{"compound": "α-cristobalite SiO2(101) with 4.9 single silanols per nm²", "system": "O atom (in C3H9OSi; bonded to C and Si; accepting an H bond from O) of the adsorbed product of the step O-SiMe3* + H2O2 → O-SiMe2(OMe)* + H2O (earlier: SiMe3(NMe2) binds at O-H and loses NMe2 as HNMe2), coverage 0.61 per nm²", "method": "PBEsol ΔSCF on r2SCAN+rVV10 geometries", "remark": "its lab check passed, but had no case like this; the product may have lower forms", "EB(O 1s) (adsorbate-free surface E_vac = 0, calibrated to one experimental line) [eV]": 538.28, "binding energy offset of the oxygen 1s photoemission peak from the substrate's own peak [eV]": 0.34}
{"compound": "Al₂O₃ (amorphous, 7.2 surface OH per nm²)", "system": "O atom (bonded to H and C, and to Al of the surface) of intact adsorbed tBuOH, at a coverage of 0.90/nm²", "method": "r2SCAN ΔSCF on r2SCAN+rVV10 geometries", "remark": "one small patch, and a learned potential made the glass; the surface is metastable, as it has a lower form", "EB(O 1s) (adsorbate-free surface E_vac = 0, calibrated to one experimental line) [eV]": 539.28, "binding energy offset of the oxygen 1s photoemission peak from the substrate's own peak [eV]": 3.25, "O 1s BE shift from the substrate line (initial-state part only) [eV]": 2.53, "relaxation contribution to the O 1s chemical shift with respect to the substrate peak [eV]": 0.72}
{"compound": "stack of HfO₂ (monoclinic, (010) orientation) between TiN(001) electrodes with its oxygen content raised by 3.7 atoms/nm²", "system": "O atom (bonded to 1 Ti at 1.82 Å and 1 Hf at 1.95 Å with an angle of 119°; 1.9 Å into the monoclinic HfO2(010) from the electrode's outer plane) in a stack", "method": "LAK ΔSCF on r2SCAN geometries", "remark": "atoms' shifts narrowly missed their lab check; one small model of the interface; the oxide's binding energies are probably too high", "O 1s CEBE (zero at EF, scale calibrated to one measured line) [eV]": 530.00}
{"compound": "bare w-ZnO(101̄0)", "method": "PBEsol ΔSCF on r2SCAN+rVV10 geometries", "bulk-like O 1s binding energy at about 5 Å depth (vacuum-level reference, calibrated using one measured line) [eV]": 535.62}